1. α-cristobalite-type SiO$_{2}$(101) with 4.9 CH$_{3}$/nm² attached to surface silicon atoms, surface C atom (bonded to 3 H, and to N of the adsorbate; 2.3 Å above the adsorbate-free surface's top heavy atom) beside reacted Sn(NMe2)4 (split into C7H21N3Sn (with CH3 from the slab, with no bond to the surface) and C2H6N (on Si)), adsorbed at a surface density of 0.61 × 10¹⁴ per cm²: r²SCAN on r²SCAN+rVV10 geometries (remark: other products may be lower) ground-state Bader charge of C 0.34 e, Bader charge on C in the core-hole state, including the charge of the hole -0.79 e
2. adsorbate-free Ru(0001), C atom (bonded to H, 2 C and Ru; one of 5 alike) of intact adsorbed RuCpEt(CO)2, adsorbed at a surface density of 0.99 × 10¹⁴ per cm²: r²SCAN on r²SCAN+rVV10 geometries (remark: at best metastable, as a reacted form is lower) ground-state Bader charge of C -0.08 e, Bader charge on C in the core-hole state, including the charge of the hole -1.26 e, Bader electrons gained by the adsorbate upon core-hole creation (overestimates the charge transfer) 0.75, full span of initial-state C 1s XPS shifts within the set of like atoms (highest − lowest) 0.24 eV
3. bare Mo(110), C atom (in C2H5; bonded to 2 H and C, and to 3 Mo of the surface) of reacted AlEt3 (split into C4H10Al (on Mo) and C2H5 (on Mo)), coverage 0.89 per nm²: r²SCAN on r²SCAN+rVV10 geometries (remark: other products may be lower) ground-state Bader charge of C -0.50 e, Bader charge on C in the core-hole state, including the charge of the hole -1.23 e, Bader electrons gained by the adsorbate upon core-hole creation (overestimates the charge transfer) 0.72
4. OH-terminated m-HfO$_{2}$(-111) (terminal OH: 2.3 nm⁻², bridging OH: 2.3 nm⁻²), C atom (bonded to 2 H and 2 C; one of 2 alike) of intact adsorbed trimethyl(pyrrolidino)silane, adsorbed at a surface density of 0.76 × 10¹⁴ per cm²: r²SCAN on r²SCAN+rVV10 geometries ground-state Bader charge of C 0.07 e, Bader charge on C in the core-hole state, including the charge of the hole -1.06 e, Bader electrons gained by the adsorbate upon core-hole creation (overestimates the charge transfer) 0.10